Simulation summary

Crystal, Space group, System, Theory, Remark, Result, experimental value
BaGa2As2, P21/c, -, r2SCAN+rVV10, -, formation energy per atom -0.8 eV/atom, -
trigonal Sc₂CoCuSn₂, "P3m1, No. 156", "(0001) slab, nonmagnetic calculation", PBEsol, -, γ_surf 1.3 J/m², -
tetragonal Cu₄MnSe₄, "I4̄2m, No. 121", -, r2SCAN, -, ρ 5.95 g/cm³; energy above the convex hull of competing phases 21 meV per atom; atomization energy per atom 3.56 eV/atom; electronic DOS g(E_F) 0.47 per eV per atom, -
Mg4HgS5, R3m, -, r2SCAN+rVV10, -, formation energy per atom -1.4 eV/atom, -
monoclinic BaAgBiSe₃, "P2₁/m, No. 11", -, r2SCAN+rVV10, -, volume 29 Å³/atom, -
tetragonal Li₂SrBi₂, "P4/nmm, No. 129", -, r2SCAN, -, net spin moment 0.0 Bohr magnetons per atom, -
RuVO4, Cmmm, -, r2SCAN, -, bulk modulus 254 GPa, -
double perovskite Sr₂ScNbO₆, "P2₁/c, No. 14", (111̄) slab, r2SCAN+rVV10, -, γ_surf 1.4 J/m², -
tetragonal Y₂MnO₄(AsO₄), "I4̄m2, No. 119", -, r2SCAN, -, bulk modulus 138 GPa, -
monoclinic Hg₂WO₄, "C2/c, No. 15", -, HSE06, -, formation energy per atom -1.4 eV/atom, Hg2WO4 (phase not stated): formation enthalpy -958 kJ/mol (298 K)
Rb3NaTe2, Pmn21, (001) surface, r2SCAN, -, γ_surf 0.2 J/m², -
trigonal Ag₂GaAlO₄, "P3̄m1, No. 164", -, r2SCAN, -, net spin moment 0.0 Bohr magnetons per atom, -
cubic Zr₃CdO, "Pm3̄m, No. 221", -, "r2SCAN, for the best-conducting or the mean polarisation", above a zero of ε1 at 1.24 eV that is too damped to count, energy of the lowest-lying plasmon mode for the most conducting or the mean polarization 8.45 eV, -
orthorhombic RbLuCdTe₃, "Cmcm, No. 63", -, HSE06, -, calculated energy gap 2.2 eV, -
orthorhombic ScGaS₃, "Cmc2₁, No. 36", "temperature: 300, mass of: Ga, mass: 114.8", "Boltzmann equation in r2SCAN+rVV10, with Ga's mass set to 114.8", -, "wave-like tunneling fraction of the lattice thermal conductivity at 300 K from the Boltzmann transport equation in r2SCAN with the mass of one element altered 1.61 %; relative weight of four-phonon processes in the scattering of heat-conducting phonons at 300 K after changing the mass of one atomic species (r2SCAN Boltzmann transport) 6.9 %; κ-weighted median phonon MFP at 300 K with mass substitution on one element (Boltzmann transport, r2SCAN meta-GGA) 103.4 nm; κ_ph,a (300 K, r2SCAN BTE, modified mass for one atomic species) 12.48 W/mK; b-direction κ_ph at 300 K from the Peierls–Boltzmann equation at the r²SCAN level, with one element assigned a different atomic mass 1.54 W/mK; κ_ph ∥ c (300 K, phonon BTE, DFT-r2SCAN, modified mass for one element) 8.13 W/mK", -
CaGaSn, P63/mmc, (10-13) surface, r2SCAN, perhaps lowered by a distortion, γ_surf 0.8 J/m², -